1. hexagonal NbCrSi in No. 189: r2SCAN theoretical E_g 0.00 eV
2. cubic CaAg2Tl in No. 225: r2SCAN average volume per atom 22.2 Å^3/atom
3. tetragonal TaVAl6 in No. 123: r²SCAN, from the Fermi surface directionally averaged Drude plasma energy 1.47 eV
4. tetragonal La2HgO2S2 in No. 137: HSE06 theoretical minimum direct band gap 2.66 eV, density 6.58 g/cm^3, E_compound − E_competing phases 28 meV per atom
5. rhombohedral HfZr2B2C2 in No. 166: r2SCAN average volume per atom 11.7 Å^3/atom
6. cubic LiSnSb in No. 216, wavelength: 250, thickness: 10: r²SCAN, from the optical spectrum free-carrier plasma energy 2.91 eV
7. trigonal YGaTeO6 in No. 149: HSE06 theoretical E_g 5.36 eV
8. monoclinic niobium oxide dibromide in No. 12, gap: HSE06, wavelength: 589, thickness: 500: r²SCAN with independent particles and HSE06's gap, at long wavelengths static refractive index in the independent-particle approximation 2.39, Δn(ω→0) in the IPA 0.402
9. trigonal SnBrCl in No. 156: r2SCAN heat of formation -0.93 eV/atom
10. orthorhombic tantalum oxyphosphate in No. 40: r2SCAN ε(0) 14.3
11. trirutile Cr2TeO6: r²SCAN+U theoretical minimum direct band gap 2.15 eV, theoretical SOC-corrected band gap 2.16 eV
12. orthorhombic NaLi2PH2 in No. 26: r²SCAN+rVV10 heat of formation -0.44 eV/atom